According to B3LYP-D4/C-PCM with no outer waters, the aqueous species RuF2(OH)4²⁻ (octahedral triplet, two unpaired electrons) has a highest harmonic vibrational frequency of 3768 cm^-1.
According to LAK on r2SCAN geometries, an O atom (bonded to 3 In and 1 Zn; 3.33 Å from the defect) at an O vacancy (charge +2; the missing O was bonded to 2 In and 1 Zn; nearest metals In at 2.2 Å, Zn at 2.5 Å, Ga at 2.9 Å, In at 3.4 Å and Zn at 3.5 Å) in amorphous phase of InGaZnO4 (3 K/ps quench) (remark: such values missed their lab check; a learned potential made the glass) has a ¹⁷O quadrupolar coupling constant C_Q of -2.92 MHz.
At the r2SCAN level, orthorhombic GaNi2Y2 (#71) (r2SCAN-relaxed structure, a < b < c) shows a resistivity–mean free path product for transport along a, constant-λ approximation of 10.5 ×10⁻¹⁶ Ω m², a ρ₀λ product along b (constant mean free path approximation) of 26.7 ×10⁻¹⁶ Ω m², a ρλ along the c axis at constant λ of 13.7 ×10⁻¹⁶ Ω m² and a ρ_0λ from the directionally averaged conductivity in the constant-mean-free-path approximation of 14.6 ×10⁻¹⁶ Ω m².
According to PBEsol ΔSCF on r2SCAN+rVV10 geometries, a surface Ga atom (bonded to 3 N and 2 F; 1.8 Å below the surface's top heavy atom; one of 3 alike) of GaN(0001) with a 3:4 ratio of adsorbed F to top-layer Ga (remark: its lab check passed, but had no case like this; the slab has an unscreened polarization field; the slab's own field lowers the top's lines by roughly 0.2 eV against the substrate's) has a gallium 2p3/2 core-electron binding energy shift (ΔCEBE) from the same level in the substrate of 0.63 eV.